With r2SCAN+rVV10//rev-vdW-DF2, we obtain for HCOOH(ads) → HCO(ads) + OH(ads) on Cp-precovered Ru(0001) (1.3 (Cp) per nm²) (1.59 nm² of surface per periodic cell) (remark: the same calculation in rev-vdW-DF2 missed its lab check on clean surfaces' barriers; any barrier to entering the layer is left out) a transition-state energy relative to the gas-phase reactant of -0.83 eV. With rev-vdW-DF2, we obtain for interstitial S beneath the Si-terminated C49-TiSi2(021) surface (axes a < c < b, 1.2 S atoms/nm², most stable site up to 2.37 Å deep) (remark: the real surface would probably be partly covered by its own adatoms; a host atom moved far off its site; metastable, as a structure with a displaced host atom lies over 1 eV lower) a maximum host-atom displacement of 1.23 Å and a host-lattice strain energy of 3.86 eV. With ωB97M-V//ωB97X-D3(BJ), we obtain for the gas-phase oxygen transfer NiCl2 + N2O → NiOCl2 + N2 a Eckart tunneling factor at the highest transition state (100 °C, quintet path) of 1.1, a Eckart tunneling factor at the highest transition state (200 °C, quintet path) of 1.1, a Eckart tunneling factor at the highest transition state (300 °C, quintet path) of 1 and a Eckart tunneling factor at the highest transition state (400 °C, quintet path) of 1. With HSE06 hybrid DFT, we obtain for the nitrogen–silicon complex (N_O–Si_Hf) in HfSiO4 (hafnium(IV) silicate) in I4_1/amd (charge -2, spin 1/2, about C1 symmetry, nucleus: N with 2 Si at 1.65 to 1.68 Å and 1 Hf at 2.15 Å, part of the defect, 1.68 Å from the atom with the most spin) an isotropic hyperfine parameter A_iso of ¹⁴N of 23.8 MHz, a nitrogen-14 anisotropic hyperfine parameter (A∥ − a)/2 of 3.54 MHz, a spin-up minus spin-down electron count in the atom's Voronoi cell of 0.065 electrons, a s-orbital spin population in the atom's PAW sphere of 0.008 electrons and a local p-channel spin population (PAW-sphere projection) of 0.043 electrons. Calculations on a C atom (in a molecule with no bond to the surface; bonded to 2 H and 2 C) of intact adsorbed (3-aminopropyl)triethoxysilane on α-cristobalite SiO2(101) slab terminated by 2.4 Me3SiO and 2.4 OH groups per nm² of surface (adsorbate coverage of 0.61 per nm²) with r2SCAN ΔSCF on r2SCAN+rVV10 geometries (remark: its lab check passed, but had no case like this; one of several forms of this termination) yield a C 1s BE (vs. E_vac of the adsorbate-free surface, one-point calibration to experiment) of 289.70 eV. Calculations on the band of the Ga-O stretch of OH bonded to Ga and W (mixed with the antisymmetric W-F stretch of F bonded to W; Ga-F stretch of F bonded to Ga and W; one mode per cell) at the reacting site before the step O-H* + O-WF5* → (O)2WF4* + HF (earlier: WF6 binds at O-H and loses F as HF) on a-InGaZnO4 (6.9 OH/nm²) (cell covering 1.2 square nanometres) with DFT (PBEsol) (remark: not checked against measurements; one small patch, and a learned potential made the glass) yield an out-of-plane IR intensity per cell of 3.3 km/mol. With transition-state theory on r2SCAN+rVV10, we obtain for the reaction Si-O + H2S → Si-SH + H-O of one molecule with one Si-O bond in a-SiOCN containing 11 at.% H (Si40O40N18C10H14 cell) (one site chosen for a low-lying TS, d(Si–O) = 1.63 Å, ∠Si–O–Si = 156°, 4 O on the attacked Si, 2 Si on the leaving O) (remark: not checked against measurements; the glass is a bond-switching model; may be several orders of magnitude too high; no tunnelling or back reaction) a log10(k/s⁻¹) at 25 °C, with the molecule already next to the bond of -15.3 and a log₁₀ k_eff (effective rate per bond in s⁻¹, equilibrium with 1 bar gas, 25 °C) of -15.3. Calculations on gaseous SiF4(NHMe2) (name: (dimethylamine)tetrafluorosilicon) with binary-encounter-Bethe (BEB) theory on G0W0 levels//ωB97X-D3(BJ) (remark: not checked against measurements) yield an incident electron energy at maximum ionization cross section of 98 eV. Calculations on an O atom (bonded to 2 In and 2 Zn; 3.05 Å from the defect) at interstitial H (charge +1; as a hydroxyl; nearest metals Zn at 2.3 Å, Zn at 2.4 Å, Zn at 2.6 Å, Zn at 2.6 Å and Zn at 2.6 Å) in amorphous indium-zinc oxide (1:2 In:Zn) with r2SCAN meta-GGA (remark: not checked against measurements; a learned potential made the glass; without the cell's charged background, about 0.2 eV higher per unit of positive charge; with the core hole its sign may differ) yield an initial-state O 1s core-level shift (CLS) from the mean O binding energy in the defect-free film of 0.16 eV and a defect-induced initial-state shift in the O 1s binding energy of the same atom of 0.10 eV. With DFT (PBEsol), we obtain for wurtzite Zn0.67Mg0.33O:Sc with 12.5% cation-site substitution and 6.25% of cation sites vacant for charge compensation (zero pressure, one Zn23Mg16Sc6O48 SQS, single-domain state) (remark: not checked against measurements) an elastic stiffness coefficient c11 (Voigt notation) of 160 GPa, an elastic stiffness coefficient c12 (Voigt notation) of 100 GPa, an elastic stiffness coefficient c13 (Voigt notation) of 83 GPa, an elastic stiffness coefficient c33 (Voigt notation) of 89 GPa and an elastic stiffness coefficient c44 (Voigt notation) of 43 GPa. Calculations on an In atom (bonded to 6 O at 2.05 to 2.62 Å) in amorphous In-Zn oxide (In:Zn = 5:1) (defect-free, quenched sample 4) with HSE06 on r2SCAN geometries (remark: such values missed their lab check, which had only other elements; a learned potential made the glass) yield a ¹¹⁵In quadrupolar coupling constant C_Q of 301 MHz. With r2SCAN meta-GGA, we obtain for a Zn atom (bonded to 4 O; 2.22 Å from the defect) at interstitial H (charge +1; as a hydroxyl; nearest metals Zn at 2.2 Å, Ga at 2.3 Å, Zn at 2.4 Å, Zn at 2.6 Å and Ga at 2.6 Å) in amorphous gallium-zinc oxide (1:1 Ga:Zn) (remark: not checked against measurements; a learned potential made the glass; without the cell's charged background, about 0.2 eV higher per unit of positive charge; with the core hole its sign may differ) an initial-state Zn 1s core-level shift (CLS) from the mean Zn binding energy in the defect-free film of -0.16 eV and a defect-induced initial-state shift in the Zn 1s binding energy of the same atom of 0.18 eV. With PBE0-D3(BJ)/SMD//B3LYP-D4, we obtain for the aqueous oxidation of the Si-H bond of Si(OSiH3)3-H (a cluster model of silicon's native oxide) by H2SO5 (3 further explicit waters, etchant at 1 mol/L, its parts already together, multistep oxidation) (remark: this method missed its lab check; the change with temperature is unreliable) a per-bond log10 TST rate (rate in s⁻¹) for 1 M preassociated etchant at T = 80 °C of -4.8 and a per-bond log10 TST rate (rate in s⁻¹) for 1 M preassociated etchant at T = 130 °C of -4.0. With RPBE on r2SCAN geometries, we obtain for one impact of a neutral 15 eV Ar atom on GaN(0001) with 75% of a monolayer of Cl, counted per top Ga atom (incident normally, aim point 0.1 Å from the uppermost atom, Cl, path passing Cl 2.1 Å above the top at 0.13 Å and Ga at the top at 0.40 Å, slab at 0 K) (remark: not checked against measurements; one trajectory, not a mean; too near zero to tell its sign) a net energy change of the relaxed slab plus any departed species at rest, relative to the pristine slab and the free projectile of -0.04 eV. Calculations on the surface reaction CH3CH2I(ads) → CH3CHI(ads) + H(ads) on Cp-covered Rh(111) (1.9 Cp nm⁻²) (1.57 nm² of surface per periodic cell) with RPBE//rev-vdW-DF2 (remark: only an estimate, as no saddle converged; a reactant or product has no intact minimum; the clean surface's cell may differ in width; the clean surface's value is doubtful; further bonds break past the saddle) yield a difference in gas-referenced transition-state energy between the covered and clean surfaces (covered − clean) of 0.45 eV. With r2SCAN meta-GGA, we obtain for vacancy-mediated migration of bismuth in NiSi2 (nickel disilicide) in Fm-3m (substitutional on the Si site, paired with a Si vacancy, chemical potentials limited by the elemental phases or spontaneous vacancy formation, competing compounds neglected) (remark: this method missed its lab check; an upper bound; diffusion in real samples may be far faster) an Ea for diffusion, equilibrium cv, Ni-rich of 0.70 eV and an Ea for diffusion, equilibrium cv, Si-rich of 0.87 eV. Calculations on an O atom (bonded to 2 Ga and 1 Zn; 2.87 Å from the defect) at an O vacancy with one H 2.5 Å away (charge -1; as H on metal; the missing O was bonded to 2 Ga and 2 Zn; the metals nearest to the vacant site are Zn at 1.6 Å, Ga at 2.1 Å, Ga at 2.2 Å, Zn at 2.4 Å and Ga at 3.6 Å) in amorphous Ga-Zn oxide (Ga:Zn = 2:1) with HSE06 on r2SCAN geometries (remark: such values missed their lab check; a learned potential made the glass; metals trap two of the electrons) yield a ¹⁷O NMR quadrupolar coupling parameter C_Q of 4.25 MHz. Calculations on an O atom (neighbours Ga at 1.83 Å (which has 4 O), Ga at 1.94 Å (5 O), Ga at 2.09 Å (5 O); 1.63 Å from the defect) at an O vacancy (charge +2; the missing O was bonded to 3 Ga; nearest metals Ga at 1.9 Å, Ga at 1.9 Å, Ga at 2.0 Å, Ga at 3.1 Å and Ga at 3.2 Å) in amorphous-phase Ga2O3 (1 eV broadening applied, energy calibrant: measured ZnO peak) with LAK with a full core hole on r2SCAN geometries (remark: such values missed their lab check; a learned potential made the glass) yield an oxygen K-edge photoabsorption onset (defined by σ reaching 0.25 Mb) of 532.92 eV, an intensity-weighted mean energy of the O K-edge absorption (528–548 eV) of 538.59 eV, an O K-edge XAS peak position (1st of 3 peaks) of 534.6 eV, an energy of the 2nd of 3 maxima in the oxygen K-edge X-ray absorption spectrum of 537.1 eV and a photon energy at the 3rd of 3 O K-edge absorption maxima of 544.1 eV. With r2SCAN+rVV10, we obtain for the band of the Hf-O stretch of OH bonded to Hf and La (one mode per cell) at the reacting site after the step O-HfCl3* + H2O → O-HfCl2(OH)* + HCl (earlier: HfCl4 binds at O-H and loses Cl as HCl) on hydroxylated hexagonal La2O3(0001), with 10.0 OH per nm² (1.2 nm² cell) (remark: such values missed their lab check in r2SCAN+rVV10; one of several forms of this termination; the product may have lower forms; less sure, as it couples to atoms that were held) a harmonic vibrational frequency of 513 cm^-1 and a harmonic freq. (deuterated, H → D) of 516 cm^-1. With RPBE ΔSCF on r2SCAN+rVV10 geometries, we obtain for an S atom (bonded to H and C, and to 2 Co of the surface) of intact adsorbed PhSH on bare Co(0001) surface (adsorbate coverage of 1.19 per nm²) (remark: not checked against measurements; at best metastable, as a reacted form is lower) a core-level S 2p3/2 binding-energy shift (relative to S bonded to H and C in gaseous PhSH, after adding the adsorbate-free surface's work function) of -0.63 eV. With optB88-vdW on rev-vdW-DF2 geometries, we obtain for an ordered monolayer of the phosphonic acid C11H26NO3P (R-PO(OH)2 → RPO3H* + H*, R = 11-aminoundecyl, H* on a surface anion) on adsorbate-free monoclinic WO3(001) surface (surface density 3.69 molecules per nm², 2 in each cell) (remark: this kind of calculation missed its lab check; such changes were mostly too negative; protons moved, so the layer isn't quite the equation's product) a work function change upon coating (vacuum level shift, no band bending) of -1.73 eV. With rev-vdW-DF2, we obtain for CH3OH* dissociation into CH3* and OH* on O-precovered Mo(110) (10.7 O/nm²) (1.12 nm² of surface per periodic cell) (remark: not checked against measurements; the layer has a lower arrangement that the search missed) a reaction energy relative to isolated adsorbed species, without coadsorbate interactions of -1.37 eV. Calculations on hafnium substituting for aluminum (Hf_Al) in θ-aluminium oxide (at the Al site with 6 O neighbors (average distance 1.93 Å), spin moment 0 μB in the +1 charge state and 1 μB in the 0 charge state) with r2SCAN meta-GGA (remark: this method missed its lab check) yield an ε(+1/0) − Ev of 4.76 eV and a donor ionization energy (+1/0) of 0.80 eV. With HISS, we obtain for O vacancy with added N near the amorphous ZrO2/amorphous SiO2 interface (1.2 Å into the a-ZrO2 from interface 1) (remark: one site in one model; shallow levels aren't counted; the defect moves or rebonds away from this site; includes a wider rearrangement of the stack; a more oxidized form may be more stable) a most stable defect charge state with the Fermi energy at the amorphous ZrO2 valence-band edge of 5 e and a stable defect charge for the Fermi level at the bottom of the conduction band of amorphous ZrO2 of -1 e. With r2SCAN meta-GGA, we obtain for an O atom (bonded to 1 In and 2 Ga at 1.86 to 2.11 Å) (the lower in coupling of 2 such) in amorphous indium-gallium oxide (1:5 In:Ga) (pristine, quenched model 4) (remark: such values missed their lab check; a learned potential made the glass) a ¹⁷O NMR quadrupolar coupling parameter C_Q of 4.06 MHz and a quadrupolar asymmetry of 0.52. With r2SCAN-D4//ωB97X-D3(BJ), we obtain for the gas-phase dissociative electron attachment e⁻ + MgCp(SiMe3) → MgCp⁻ + SiMe3 (remark: not checked against measurements) a thermochemical threshold Eth(0 K) of 1.48 eV. With DFT (PBEsol), we obtain for the band of the O-H stretch of weakly hydrogen-bonded OH bonded to three Zn (one mode per cell) at the reacting site after the step O-H* + MoO2Cl2 → O-MoO2Cl* + HCl on hydroxylated (0001) surface of wurtzite ZnO with 5.6 bridging OH groups per nm² (cell covering 1.1 square nanometres) (remark: not checked against measurements; the slab has an unscreened polarization field; the product may have lower forms; rough, from few k-points) a total in-plane IR intensity per cell (both components added) of 32 km/mol. With harmonic transition-state theory on rev-vdW-DF2, we obtain for the reaction CH3CH(CH3)NCHCHNC(CH3)CH3* → CH3CH(CH3)NCHCHNC(CH2)CH3* + H* on Ni/Si-terminated NiSi(010) (axes b < a < c) (remark: this method missed its lab check on barriers) a log10(kf/s⁻¹) at 200 °C of 4.8, a log10(kf/s⁻¹) at 300 °C of 6.3, a log10(kf/s⁻¹) at 400 °C of 7.3 and a common logarithm of the rate constant of the back reaction in s⁻¹ per site, at 300 °C and unit coverages of 3.2. With DD-RSH-CAM, we obtain for iridium substituting for indium (Ir_In) in InAl3P4 in P-43m (alloy with an ordered atomic arrangement) an emission FWHM at 300 K for hole capture in charge state -1 of 0.29 eV. With HSE06+rVV10 on r2SCAN+rVV10 geometries, we obtain for Mn adatom on porous free-standing graphene lacking one six-atom ring, the 6 dangling-bond edge atoms each capped by one H (remark: not checked against measurements; the highest hop lies on one face, not in the crossing) an energy barrier for passing through the monolayer from the landing site of 1.69 eV. With G0W0@ωB97X-D3(BJ)//ωB97X-D3(BJ), we obtain for gaseous ZnCl2(OMe2) (name: dichloro(dimethyl ether)zinc) (remark: not checked against measurements) a binding energy of occupied level 2, counted from the highest, with levels of like energy grouped of 11.2 eV, a binding energy of occupied level 3, counted from the highest, with levels of like energy grouped of 11.4 eV, a binding energy of occupied level 4, counted from the highest, with levels of like energy grouped of 12.0 eV, a binding energy of occupied level 5, counted from the highest, with levels of like energy grouped of 12.1 eV, a binding energy of occupied level 6, counted from the highest, with levels of like energy grouped of 12.5 eV and a binding energy of occupied level 7, counted from the highest, with levels of like energy grouped of 14.3 eV. With r2SCAN meta-GGA, we obtain for the chlorine–nitrogen complex (Cl_Se–N_Se) in 2H-tungsten(IV) selenide (2H polytype, at the measured lattice, charge 0, C3v symmetry, local vibrational mode: the 3rd highest of 3, mostly of atoms other than the defect's N and Cl, in a phonon gap) (remark: its lab check passed, but had no case like this) a harmonic frequency of 170 cm^-1 and a harmonic frequency ω with nitrogen-15 substituted for the defect's nitrogen-14 atom of 170 cm^-1.